Computed values

Within r2SCAN, Au₃O₂(CO₃)₂ in P2₁/c is found to have a 5d orbital population per Au atom (occupied states) of 9.0, a barycentre of the filled part of the Au 5d band referenced to the valence band edge E_v of -4.35 eV, a 2p orbital population per C atom (occupied states) of 1.4, a barycentre of the filled part of the C 2p band referenced to the valence band edge E_v of -7.88 eV, a 2p orbital population per O atom (occupied states) of 4.7 and a barycentre of the filled part of the O 2p band referenced to the valence band edge E_v of -5.17 eV.
LaRh₂Sn₂ intermetallic in I4/mmm was studied in r2SCAN, where its 5d orbital population per La atom (occupied states) equals 2.0, its barycentre of the filled part of the La 5d band referenced to the Fermi energy equals -2.37 eV, its 4f orbital population per La atom (occupied states) equals 0.2, its barycentre of the filled part of the La 4f band referenced to the Fermi energy equals -1.77 eV, its 4d orbital population per Rh atom (occupied states) equals 8.4 and its barycentre of the filled part of the Rh 4d band referenced to the Fermi energy equals -2.61 eV.
the lithium uranium plutonium fluoride Li₂UPuF₈ in I4̄ was studied in r2SCAN+U, where its 5f orbital population per Pu atom (occupied states) equals 5.2, its barycentre of the filled part of the Pu 5f band referenced to the valence band edge E_v equals -2.11 eV, its 2p orbital population per F atom (occupied states) equals 5.6 and its barycentre of the filled part of the F 2p band referenced to the valence band edge E_v equals -6.90 eV.
Within r2SCAN, the cesium vanadium oxide Cs₄V₂O₇ in C2/m is found to have a 5p orbital population per Cs atom (occupied states) of 5.9, a barycentre of the filled part of the Cs 5p band referenced to the valence band edge E_v of -6.54 eV, a 3d orbital population per V atom (occupied states) of 3.0, a barycentre of the filled part of the V 3d band referenced to the valence band edge E_v of -2.48 eV, a 2p orbital population per O atom (occupied states) of 4.9 and a barycentre of the filled part of the O 2p band referenced to the valence band edge E_v of -1.48 eV.
Zr4FeRh3 in P4/mmm was studied in r2SCAN, where its 4d orbital population per Zr atom (occupied states) equals 3.0, its barycentre of the filled part of the Zr 4d band referenced to the Fermi energy equals -2.77 eV, its 3d orbital population per Fe atom (occupied states) equals 6.9, its barycentre of the filled part of the Fe 3d band referenced to the Fermi energy equals -1.88 eV, its 4d orbital population per Rh atom (occupied states) equals 8.3 and its barycentre of the filled part of the Rh 4d band referenced to the Fermi energy equals -3.26 eV.
SrMgNi4 in F-43m was studied in r2SCAN, where its 3d orbital population per Ni atom (occupied states) equals 9.0 and its barycentre of the filled part of the Ni 3d band referenced to the Fermi energy equals -1.65 eV.
Within r2SCAN+rVV10, the rubidium manganese selenide RbMnSe₂ in I4̄m2 is found to have a 4p orbital population per Rb atom (occupied states) of 6.0, a barycentre of the filled part of the Rb 4p band referenced to the Fermi energy of -10.89 eV, a 3d orbital population per Mn atom (occupied states) of 5.3, a barycentre of the filled part of the Mn 3d band referenced to the Fermi energy of -3.04 eV, a 4p orbital population per Se atom (occupied states) of 4.9 and a barycentre of the filled part of the Se 4p band referenced to the Fermi energy of -2.17 eV.
Hf₄Co₂In₅ intermetallic in P2/m was studied in r2SCAN, where its 5d orbital population per Hf atom (occupied states) equals 3.1, its barycentre of the filled part of the Hf 5d band referenced to the Fermi energy equals -2.37 eV, its 3d orbital population per Co atom (occupied states) equals 7.8, its barycentre of the filled part of the Co 3d band referenced to the Fermi energy equals -2.29 eV, its 5s orbital population per In atom (occupied states) equals 1.0 and its barycentre of the filled part of the In 5s band referenced to the Fermi energy equals -6.07 eV.